TaNbMo2Se8, sheet / GFN1-xTB (tight binding) / calculated bandgap energy 0.0 eV